- the reaction TaH* + H* → Ta* + H2* on Si-terminated TaSi2(10-12): rev-vdW-DF2 Ta-H separation at the saddle point for the dissociating bond 2.46 angstrom, r‡(H–H), forming bond 1.00 angstrom, absolute value of the transition-state imaginary frequency, frozen slab 118 cm^-1, net Bader charge of the adsorbate at the transition state 0.30 e, ZPE(TS) − ZPE(reactant state) -0.05 eV